| Crystal | Symmetry | Case | Theory | Result |
|---|---|---|---|---|
| Sc4AgNi2Cd | R-3m, rhombohedral | with the lattice vectors of Sc4AgNi2Zn | r2SCAN | average nearest-neighbor distance ⟨d_NN⟩ 2.797 Å; average of the 8 shortest interatomic distances from the Cd site 2.852 Å |
| Sc6P4SeS | C2, monoclinic | with the lattice vectors of Sc6As4SeS | r2SCAN | average nearest-neighbor distance ⟨d_NN⟩ 2.665 Å; average of the 6 shortest interatomic distances from the P site 2.695 Å |
| VSiP | P4/nmm | on the lattice of TaSiP | r2SCAN | average nearest-neighbor distance ⟨d_NN⟩ 2.554 Å; average of the 9 shortest interatomic distances from the V site 2.640 Å |
| Ge2Te3 | P1, triclinic | with the lattice vectors of Sn2Te3 | r2SCAN | average nearest-neighbor distance ⟨d_NN⟩ 2.749 Å; Ge-site bond distance averaged over the first neighbor shell 3.302 Å |
| Ba4TiRuO8 | Cmmm, orthorhombic | with the lattice vectors of Sr4TiRuO8 | r2SCAN | average nearest-neighbor distance ⟨d_NN⟩ 2.096 Å; average of the 9 shortest interatomic distances from the Ba site 2.703 Å |
| ordered Co2Ge0.5Si0.5 | P4/mmm, tetragonal | with the lattice vectors of Pt4GeSi | r2SCAN | average nearest-neighbor distance ⟨d_NN⟩ 2.475 Å; average of the 4 shortest interatomic distances from the Co site 2.507 Å |
| ScTlF6 | R-3, rhombohedral | with the lattice vectors of InTlF6 | PBEsol | average nearest-neighbor distance ⟨d_NN⟩ 2.037 Å; average of the 6 shortest interatomic distances from the Sc site 2.018 Å |
| Ba4Hf3S10 | I4/mmm, tetragonal | +2.4% [100]/[001] shear strain | r2SCAN | average nearest-neighbor distance ⟨d_NN⟩ 2.674 Å; distance from barium to the closest atom in its first coordination shell 3.122 Å; largest Ba–ligand distance in the first coordination shell 3.601 Å |
| Mg3Hg5S7Se | P3m1, trigonal | with the lattice vectors of Cd3Hg5S7Se | r2SCAN | average nearest-neighbor distance ⟨d_NN⟩ 2.551 Å; average of the 4 shortest interatomic distances from the Mg site 2.522 Å |
| Pt4S3Se3Te2 | Cm, monoclinic | +1.8% [100]/[010] shear strain | r2SCAN+D3(BJ) | average nearest-neighbor distance ⟨d_NN⟩ 2.491 Å; distance from tellurium to the closest atom in its first coordination shell 2.642 Å; largest Te–ligand distance in the first coordination shell 2.666 Å |
| PtSnMoS6 | P3m1, trigonal | with the lattice vectors of PtSnMoSe6 | r2SCAN+rVV10 | average nearest-neighbor distance ⟨d_NN⟩ 2.499 Å; average of the 3 shortest interatomic distances from the S site 2.500 Å |
| CdI2-type HfSe2 | - | ε = +4.5% along [1-100], all other strain components zero | HSE06+D3 | average nearest-neighbor distance ⟨d_NN⟩ 2.667 Å; distance from selenium to the closest atom in its first coordination shell 2.667 Å; largest Se–ligand distance in the first coordination shell 2.704 Å |